DFT results

| compound | system | method | remark | result |
|---|---|---|---|---|
| Al(CH3CH(CH2)CH3)3 adsorbed on Al-terminated θ-CuAl2(001) precovered with 1.1 iPr-amd per nm² | 1.83 nm² cell, iPr-amd: N,N'-diisopropylacetamidinate | RPBE//rev-vdW-DF2 | the same calculation in rev-vdW-DF2 missed its lab check on clean surfaces; an adsorbed state may be short-lived | E_ads (negative if bound) 1.53 eV |
| adsorbed N2O on Ru(0001) with preadsorbed PF3 at 2.9 per nm² | slab area 1.02 × 10⁻¹⁴ cm² per cell | optB88-vdW//rev-vdW-DF2 | the same calculation in rev-vdW-DF2 missed its lab check on clean surfaces | E_ads (negative if bound) -1.17 eV |
| Si2Cl6 on (110)-oriented tetragonal MoSi2 with a mixed Mo/Si terminating layer | - | rev-vdW-DF2 | this method missed its lab check | E_ads (negative if bound) -2.11 eV; ΔE_f (vs. HCl(g), SiH4(g), H2(g)) -6.85 eV |
| clean AlN(10-10) with adsorbed C2H6 | undissociated, 1.08 molecules/nm² | RPBE-D3//r2SCAN+rVV10 | not checked against measurements | adsorption energy E_ads (negative = exothermic) -0.42 eV |
| Ti(NMe2)4 adsorbed on hydroxylated β-Ga2O3(010), with 5.8 terminal OH and 5.8 bridging OH per nm² | undissociated, 0.73 molecules/nm² | r2SCAN+rVV10 | not checked against measurements; partly dissociated, with a bond stretched by over 18%; at best metastable, as a reacted form is lower in r2SCAN+rVV10 | adsorption energy E_ads (negative = exothermic) -1.34 eV |
| (CH3)3CNH2 adsorbed on the Ir(111) surface with 1.9 preadsorbed Cp ligands per nm² | slab area 1.61 × 10⁻¹⁴ cm² per cell | optB88-vdW//rev-vdW-DF2 | the same calculation in rev-vdW-DF2 missed its lab check on clean surfaces; the layer has a lower arrangement that the search missed | E_ads (negative if bound) -1.42 eV |
| W(NtBu)2(NMe2)2 adsorbed on hydroxylated bixbyite In2O3(111), with 3.4 bridging OH per nm² | undissociated, 0.56 molecules/nm² | r2SCAN+rVV10 | not checked against measurements; a bond of the surface opens | adsorption energy E_ads (negative = exothermic) -1.93 eV |
| Si2H6 adsorbed on Si-terminated NiSi2(111) precovered with 15.6 Ni per nm² | slab area 1.15 × 10⁻¹⁴ cm² per cell | RPBE//rev-vdW-DF2 | the same calculation in rev-vdW-DF2 missed its lab check on clean surfaces; the surface itself rearranges; an adsorbate has partly split | E_ads (negative if bound) -1.53 eV |
| SiH3CH3 adsorbed on Si-terminated Mo3Si(110) precovered with 17.7 F per nm² | 1.35 nm² cell | RPBE//rev-vdW-DF2 | the same calculation in rev-vdW-DF2 missed its lab check on clean surfaces; the surface itself rearranges | E_ads (negative if bound) 0.12 eV |
| CH3 adsorbed on Si-terminated C54-TiSi2(111) precovered with 1.7 C6H6 per nm² | 1.82 nm² cell | rev-vdW-DF2 | this method missed its lab check on clean surfaces | E_ads (negative if bound) -2.16 eV |
| ZrCl4 on beta-Si3N4 (10-10) having 4.5 NH2/nm² plus 4.5 NH/nm² | undissociated, 0.76 molecules/nm² | rev-vdW-DF2//r2SCAN+rVV10 | not checked against measurements | adsorption energy E_ads (negative = exothermic) -1.88 eV |
| SiH2I2 adsorbed on Ru/Si-terminated CsCl-type RuSi(110) precovered with 12.3 F per nm² | 0.97 nm² cell | optB88-vdW//rev-vdW-DF2 | the same calculation in rev-vdW-DF2 missed its lab check on clean surfaces; the surface itself rearranges; the layer rearranges into a lower form than its reference; an adsorbed state may be short-lived; it may split as it lands; the layer has a lower arrangement that the search missed; may include a further rebuilding of the surface | E_ads (negative if bound) -0.80 eV |
| NH3 adsorbed on Rh(211) precovered with 5.6 Cl per nm² | 1.07 nm² cell | rev-vdW-DF2 | this method missed its lab check on clean surfaces | E_ads (negative if bound) -1.42 eV; change in adsorption energy relative to the clean surface (positive = weaker binding) -0.22 eV |
| PF3 adsorbed on Al/Ru-terminated RuAl(110) | - | r2SCAN+rVV10//rev-vdW-DF2 | the same calculation in rev-vdW-DF2 missed its lab check; the slab's lower magnetic state isn't used | E_ads (negative if bound) -2.42 eV; ΔE_f (vs. HF(g), PH3(g), H2(g)) -3.82 eV |
| CH3OH adsorbed on Mo(321) precovered with 1.2 PhEt per nm² | 1.67 nm² cell, PhEt: ethylbenzene | r2SCAN+rVV10//rev-vdW-DF2 | the same calculation in rev-vdW-DF2 missed its lab check on clean surfaces | E_ads (negative if bound) -1.02 eV |
| SiH2I2 on Si-terminated NbSi2(10-12) with 7.8 preadsorbed CH3 per nm² | slab area 1.53 × 10⁻¹⁴ cm² per cell | rev-vdW-DF2 | this method missed its lab check on clean surfaces; the surface itself rearranges; an adsorbed state may be short-lived; it may split as it lands; may include a further rebuilding of the surface | E_ads (negative if bound) -0.39 eV |